Calculated properties

With r²SCAN on r²SCAN+rVV10 geometries, we obtain for a Si atom (bonded to 2 H, and to O of the surface) of intact adsorbed SiH2 on amorphous SiO2 surface at a coverage of 4.1 OH per nm² (adsorption density 0.69 nm⁻²) (remark: one small patch, and a learned potential made the glass; the surface is metastable, as it has a lower form; at best metastable, as a reacted form is lower) a Bader charge of Si (ground state) of 1.45 e, a Bader charge of Si (with the core hole, counting its charge) of 1.24 e and an adsorbate's gain of Bader electrons with the core hole (which overstates the charge transfer) of 0.31.
Calculations on a surface Si atom (bonded to Cl and 2 Si, and to O of the adsorbate; 1.9 Å below the adsorbate-free surface's top heavy atom) beside reacted acetone (inserted into a surface Si-Si bond) on Si(100)-(2×1), with one Cl on each dimer atom (coverage 0.85 per nm²) with r²SCAN on r²SCAN+rVV10 geometries (remark: other products may be lower) yield a Bader charge of Si (ground state) of 1.43 e and a Bader charge of Si (with the core hole, counting its charge) of 0.65 e.